Calculated properties

1. hcp-Ru Σ7 (0001) twist GB with Co at the boundary, number of solute atoms per unit GB area = 0.75 nm⁻²: r2SCAN (remark: this method missed its lab check) segregation energy from its most stable site in bulk Ru (negative if bound) (most stable site) -0.33 eV